First-principles data

| crystal | case | functional | remark | result |
|---|---|---|---|---|
| freestanding Hf0.5Zr0.5O2 membrane with (101) faces and 8 cation layers, derived from the polar oIII polymorph (Pca2_1) | spontaneous polarization along c, Hf and Zr on alternating atomic planes, substitutional NH on O sites at 3 per 37 Å² of each surface | one-shot HSE06 on r2SCAN+rVV10 orbitals and geometries | not checked against measurements; it may have no barrier to the lower form; sensitive to the arrangement of H; only metastable; the k-mesh can miss a band edge | depth of the bulk conduction band minimum below the vacuum level of the positive polar face 0.14 eV; electron affinity χ of the negatively poled surface, referenced to the bulk conduction band minimum 1.98 eV |
| a vacancy of N at the 180° domain wall on (10-10) in wurtzite GaN | the zigzag inversion boundary IDB*, charge +3, one defect per 99 Å² of wall, wall moving held flat | r2SCAN+rVV10 | not checked against measurements; uncorrected for its images' field, which can attract the wall | ΔE‡ of the domain-wall step through the defect, easier direction 2.310 eV; activation energy of the single wall step that crosses the defect, taken in the harder direction 3.074 eV; overall DW propagation barrier across the defect site (easier direction) 3.933 eV; overall energy barrier for the domain wall to pass the defect, harder direction 3.949 eV |
| amorphous InGaZnO4 | Zn atom (bonded to 4 O; 3.52 Å from the defect) at an O vacancy holding one H (charge -1; as H on metal; the missing O was bonded to 2 Ga and 2 Zn; nearest metals Zn at 2.0 Å, Ga at 2.0 Å, Zn at 2.0 Å, Ga at 2.4 Å and Zn at 3.3 Å) | HSE06 on r2SCAN geometries | such values missed their lab check; a learned potential made the glass; metals trap two of the electrons, and in HSE06 such forms are almost never as stable as charge +1 | ⁶⁷Zn quadrupole coupling C_Q (eQV_zz/h) -12.1 MHz |
| freestanding (001)-oriented tetragonal HfO2 (P42/nmc) thin film with a thickness of 6 cation layers | orientation referred to a 3.6 Å × 3.6 Å × 5.2 Å cell, in-plane strain ε_xx = ε_yy = -1.5%, uncovered faces | r2SCAN+rVV10 | not checked against measurements | in-plane σ_bulk parallel to the 4.97 Å cell edge at the same strain (σ > 0 in tension) -10.03 GPa; normal stress in the film plane at 90° to the 4.97 Å cell edge for bulk material under identical strain (compression negative) -10.03 GPa; bulk shear stress magnitude τ at the same strain (in-plane, along the 4.97 Å cell edge) 0.04 GPa; in-plane surface stress τ in the direction of the 4.97 Å cell vector (positive in tension) 3.26 N/m; τ_⊥ (surface stress normal to the 4.97 Å cell edge, tension positive) 3.26 N/m; magnitude of the surface stress f_xy (x along the 4.97 Å cell edge) 6.29 N/m |